Calculated properties

Compound & Case & Functional & Remark & Result \\
\hline
bilayer Al2Se3 in the α-In2Se3 structure with oppositely polarized layers (tetrahedral sides inward, AcBbA BcCaB stacking) & stacking listed bottom to top, anions in uppercase & rev-vdW-DF2 with spin-orbit coupling & not checked against measurements & valence band maximum at the Γ point with respect to the top-surface vacuum level -6.568 eV; layer 1 contribution to the VBM (layers counted from the bottom) 99 %; layer 2 contribution to the VBM (layers counted from the bottom) 1 %; E_CBM at M w.r.t. the vacuum above the top surface -5.099 eV; share of the CBM partial charge density in layer 1 from the bottom 38 %; share of the CBM partial charge density in layer 2 from the bottom 62 % \\
4-layer GaS with AbbA CaaC BccB CbbC stacking & stacking listed bottom to top, anions in uppercase & rev-vdW-DF2 with spin-orbit coupling & not checked against measurements & VB maximum position w.r.t. the vacuum above the slab (at 0.10 of the Γ→K segment) -5.909 eV; layer 1 contribution to the VBM (layers counted from the bottom) 15 %; layer 2 contribution to the VBM (layers counted from the bottom) 39 %; layer 3 contribution to the VBM (layers counted from the bottom) 34 %; layer 4 contribution to the VBM (layers counted from the bottom) 12 %; conduction band minimum at Γ relative to the top vacuum level -4.159 eV \\
anti-aligned MgBr2-on-HfSe2 bilayer in the AbC AcB registry & stacking notation starts at the bottom, capitals mark anions, common in-plane lattice imposed on the layers & optB86b-vdW & not checked against measurements & valence band edge E_v relative to the vacuum above the top surface -5.586 eV; energy of the conduction band bottom with the top-side vacuum level set to zero -4.979 eV \\
bilayer of GaSe-type Ga2SSe (Se-Ga-Ga-S from the bottom) on SnS2 in AbC AbbA stacking & stacking notation starts at the bottom, capitals mark anions, common in-plane lattice imposed on the layers & HSE06 on r2SCAN+rVV10 geometries & not checked against measurements & VB maximum position w.r.t. the vacuum above the slab (at 0.24 of the Γ→K segment) -6.584 eV; layer 1 contribution to the VBM (layers counted from the bottom) 7 %; layer 2 contribution to the VBM (layers counted from the bottom) 93 %; E_CBM at M w.r.t. the vacuum above the top surface -5.147 eV; share of the CBM partial charge density in layer 1 from the bottom 98 %; share of the CBM partial charge density in layer 2 from the bottom 2 % \\
bilayer of BP on MoSSe in AbA Ba stacking (sites lettered from the bottom, anions upper case, MoSSe as S-Mo-Se from the bottom) & stacking notation starts at the bottom, capitals mark anions, common in-plane lattice imposed on the layers & DFT-LDA & not checked against measurements & valence band edge E_v relative to the vacuum above the top surface -5.351 eV; energy of the conduction band bottom with the top-side vacuum level set to zero -4.511 eV \\
an α-In2Se3-type monolayer of Al2SSe2 (S-Al-Se-Al-Se from the bottom) & the polar form is the one with its fourfold metal below, in the reversed form with its fourfold metal above, on the polar form's lattice & r2SCAN+rVV10 & not checked against measurements & valence band edge position E_V relative to E_vac above the slab (at 0.12 of the path from Γ to M) -5.010 eV; E_CBM at M w.r.t. the vacuum above the top surface -2.817 eV \\
a bilayer of GaSe-type GaInSe2 (Se-In-Ga-Se from the bottom) on ZrSe2 in AbC AccA stacking & sites lettered from the bottom, anions in capitals, strained to a common lattice & r2SCAN+rVV10 & not checked against measurements & valence band maximum at the Γ point with respect to the top-surface vacuum level -5.772 eV; layer 1 contribution to the VBM (layers counted from the bottom) 96 %; layer 2 contribution to the VBM (layers counted from the bottom) 4 %; E_CBM at M w.r.t. the vacuum above the top surface -4.821 eV; share of the CBM partial charge density in layer 1 from the bottom 99 %; share of the CBM partial charge density in layer 2 from the bottom 1 % \\
bilayer of HfSSe (S-Hf-Se from the bottom) in AbC AcB stacking & stacking listed bottom to top, anions in uppercase & rev-vdW-DF2 & not checked against measurements & valence band edge E_v relative to the vacuum above the top surface -5.868 eV; energy of the conduction band bottom with the top-side vacuum level set to zero -5.233 eV \\
a bilayer of SnSSe (Se-Sn-S from the bottom) on ZrSe2 in AbC BcA stacking & sites lettered from the bottom, anions in capitals, strained to a common lattice & DFT-LDA & not checked against measurements; rough, as the gap is nearly or fully closed & valence band edge E_v relative to the vacuum above the top surface -6.032 eV; energy of the conduction band bottom with the top-side vacuum level set to zero -5.919 eV \\
a 4-layer stack of GaSe in AbbA CaaC AbbA BccB stacking & sites lettered from the bottom, anions in capitals & HSE06 on r2SCAN+rVV10 geometries & not checked against measurements & valence band edge position E_V relative to E_vac above the slab (at 0.08 of the path from Γ to M) -5.742 eV; layer 1 contribution to the VBM (layers counted from the bottom) 13 %; layer 2 contribution to the VBM (layers counted from the bottom) 35 %; layer 3 contribution to the VBM (layers counted from the bottom) 37 %; layer 4 contribution to the VBM (layers counted from the bottom) 14 %; conduction band minimum at Γ relative to the top vacuum level -3.618 eV \\
single GaSe-type AlSe layer on a single PtSe2 layer in parallel orientation and AbC BccB registry & stacking notation starts at the bottom, capitals mark anions, common in-plane lattice imposed on the layers & DFT-LDA & not checked against measurements & valence band edge E_v relative to the vacuum above the top surface -5.485 eV; energy of the conduction band bottom with the top-side vacuum level set to zero -4.312 eV \\
single-layer H-WTe2 atop a polar single layer of α-In2Se3-structured Ga2S3 & 1×1 on 1×1 cells, the polar layer strained to fit, the polar layer's dipole away from H-WTe2, which lies on its sixfold side & rev-vdW-DF2 with spin-orbit coupling & not checked against measurements; rough, as the gap is nearly or fully closed & vacuum-aligned VBM at K (upper-side vacuum) -4.673 eV; layer 1 contribution to the VBM (layers counted from the bottom) 4 %; layer 2 contribution to the VBM (layers counted from the bottom) 96 %; E_CBM at M w.r.t. the vacuum above the top surface -4.672 eV; share of the CBM partial charge density in layer 1 from the bottom 93 %; share of the CBM partial charge density in layer 2 from the bottom 7 % \\
a CuInP2S6-type monolayer of AgLaP2S6 & relaxed from a polar start, dipole pointing down & PBEsol with spin-orbit coupling & not checked against measurements & valence band maximum relative to the vacuum above (at M) -6.347 eV; energy of the conduction band bottom at K with the top-side vacuum level set to zero -4.024 eV \\
bilayer of GaSe-type Ga2SeTe (Te-Ga-Ga-Se from the bottom) on ZrSe2 in AbC BccB stacking & stacking notation starts at the bottom, capitals mark anions, common in-plane lattice imposed on the layers & r2SCAN+rVV10 & not checked against measurements; rough, as the gap is nearly or fully closed & valence band maximum at the Γ point with respect to the top-surface vacuum level -5.455 eV; layer 1 contribution to the VBM (layers counted from the bottom) 0.00 %; layer 2 contribution to the VBM (layers counted from the bottom) 100 %; E_CBM at M w.r.t. the vacuum above the top surface -5.394 eV; share of the CBM partial charge density in layer 1 from the bottom 99 %; share of the CBM partial charge density in layer 2 from the bottom 1 % \\
AbC BcA-stacked SnSSe/ZrS2 heterobilayer with SnSSe on top, ordered S-Sn-Se from the bottom & stacking notation starts at the bottom, capitals mark anions, common in-plane lattice imposed on the layers & r2SCAN+rVV10 & not checked against measurements & valence band maximum at the Γ point with respect to the top-surface vacuum level -6.274 eV; layer 1 contribution to the VBM (layers counted from the bottom) 0.00 %; layer 2 contribution to the VBM (layers counted from the bottom) 100 %; E_CBM at M w.r.t. the vacuum above the top surface -5.131 eV; share of the CBM partial charge density in layer 1 from the bottom 41 %; share of the CBM partial charge density in layer 2 from the bottom 59 % \\
antiparallel bilayer of boron phosphide in Ab Ba stacking & stacking listed bottom to top, anions in uppercase & optB86b-vdW & not checked against measurements & valence band edge E_v relative to the vacuum above the top surface -5.268 eV; energy of the conduction band bottom with the top-side vacuum level set to zero -4.365 eV \\